{"formula": "(311)-oriented BaB6 surface", "sg": "#221", "case": "5.1-Å-thick slab", "xc": "HSE06", "remark": "doubtful: it includes the strain energy of another functional's geometry", "surface formation energy [J m⁻²]": 2.23}
{"formula": "HfPtSe3Te", "sg": "Cm", "case": "sheet, 2 layers", "xc": "HISS", "remark": "doubtful", "electron affinity [eV]": 4.55}
{"formula": "(010)-oriented RuCo4Ni surface", "sg": "#38", "case": "7.5-Å-thick slab", "xc": "r2SCAN", "average DOS within approximately ±0.2 eV of the Fermi level [states/eV per atom]": 0.801, "spin polarization ratio near the Fermi energy [%]": -52.55, "maximum site-projected spin moment [μB]": 2.186}
{"formula": "SrMgZn", "sg": "#187", "xc": "HSE06", "remark": "doubtful: it includes the strain energy of another functional's geometry", "E_f [eV/atom]": -0.07}
{"formula": "In2Ga5P3Sb4", "sg": "#1", "case": "zinc-for-gallium substitution (Zn_Ga) (site 3 of 5), 1 out of 15", "xc": "SOGGA", "remark": "doubtful: it includes the strain energy of another functional's geometry", "substitution energy [eV]": 0.41}
{"formula": "(001)-oriented Rh2Pt5 surface", "sg": "#12", "case": "6.1-Å-thick slab", "xc": "r2SCAN", "mean nearest-neighbor separation [Å]": 2.642, "slab thickness d between the centres of the outermost atoms [Å]": 4.887, "shortest interatomic distance [Å]": 2.592}
{"formula": "(001)-oriented CaIrGaAl surface", "sg": "#12", "case": "7.1-Å-thick slab", "xc": "PET-OMAD-S (machine-learned potential)", "surface formation energy [J m⁻²]": 1.00}
{"formula": "(10-11)-oriented GaSiO3 surface", "sg": "#162", "case": "10.1-Å-thick slab", "xc": "LDA", "electron affinity [eV]": 4.07}